Simulation summary

We ran SevenNet-0+D3(BJ) (machine-learned potential) on LuSbO4 (P21212) and found that its VRH shear modulus G is 61.53 GPa, its Hill Young's modulus E_H is 163.5 GPa, its ν_VRH is 0.329, its polycrystalline longitudinal sound velocity is 5.488 km/s, its transverse sound velocity v_t of the polycrystalline aggregate is 2.772 km/s and its Debye characteristic temperature from elastic data is 399.0 K. When Ga2InPAs2 (Imm2) is calculated with GFN1-xTB (tight binding), the VRH shear modulus G is 29.08 GPa, the Hill Young's modulus E_H is 75.88 GPa, the ν_VRH is 0.304, the empirically predicted hardness H_V is 4.392 GPa, the polycrystalline longitudinal sound velocity is 4.540 km/s and the transverse sound velocity v_t of the polycrystalline aggregate is 2.408 km/s. When AlIn2Sc3N6 (Cm) is calculated with SevenNet-l3i5+D3(BJ) (machine-learned potential), the VRH shear modulus G is 103.7 GPa and the Hill Young's modulus E_H is 265.3 GPa. When Al3Ga3In2N8 (Pm) is calculated with PET-OMAD-S (machine-learned potential), the VRH shear modulus G is 85.01 GPa and the Hill Young's modulus E_H is 218.5 GPa. When Au2InN (P4/mmm) is calculated with RPBE (remark: doubtful), the VRH shear modulus G is 8.24 GPa, the Hill Young's modulus E_H is 23.36 GPa, the elastic stiffness constant C11 is 114.0 GPa, the elastic stiffness constant C12 is 60.75 GPa, the elastic stiffness constant C13 is 29.55 GPa and the elastic stiffness constant C33 is 40.10 GPa. We ran PET-OMat-S (machine-learned potential) on AlZn2Pt3 (P4/mmm) and found that its VRH shear modulus G is 62.52 GPa, its Hill Young's modulus E_H is 167.2 GPa, its elastic stiffness constant C11 is 289.0 GPa, its elastic stiffness constant C12 is 92.15 GPa, its elastic stiffness constant C13 is 141.1 GPa and its elastic stiffness constant C33 is 218.2 GPa. When ordered Mg0.4Zn0.6O (R3m) is calculated with SevenNet-0 (machine-learned potential), the VRH shear modulus G is 41.48 GPa, the Hill Young's modulus E_H is 111.8 GPa, the elastic stiffness constant C11 is 198.2 GPa, the elastic stiffness constant C12 is 94.01 GPa, the elastic stiffness constant C13 is 77.28 GPa and the elastic stiffness constant C33 is 210.7 GPa. We ran MACE-MPA-0+D3(BJ) (machine-learned potential) on ScYAlN3 (P3m1) and found that its VRH shear modulus G is 121.7 GPa, its Hill Young's modulus E_H is 301.7 GPa, its elastic stiffness constant C11 is 356.9 GPa, its elastic stiffness constant C12 is 131.2 GPa, its elastic stiffness constant C13 is 88.81 GPa and its elastic stiffness constant C33 is 408.3 GPa.